compound, space group, case, functional, result
tetragonal ordered In₀.₅Ga₀.₅P, "P4̄m2, No. 115", in the InGaAs₂ lattice, PET-MAD-S 1.6 (machine-learned potential), Hill-averaged shear modulus GH 36.58 GPa; aggregate Young's modulus Y (VRH) 85.82 GPa; stiffness matrix element C11 96.57 GPa; stiffness matrix element C12 7.18 GPa; stiffness matrix element C13 26.33 GPa; stiffness matrix element C33 80.93 GPa
GaAl2, P-3m1, -, PBEsol, lowest zone-centre optic mode frequency (negative when imaginary) 70.36 cm⁻¹
monoclinic ordered YSc₀.₅In₁.₅N₃, "C2, No. 5", -, PBEsol, effective mass of electrons 0.17 m_0
TiOCl, Pmmn, +1.5% biaxial strain in the (001) plane, LDA, mean density of states in a window of roughly ±0.2 eV centred on EF 0.479 states/eV per atom; strain energy per atom 3.816 meV atom⁻¹; average in-plane stress (tensile positive) 2.833 GPa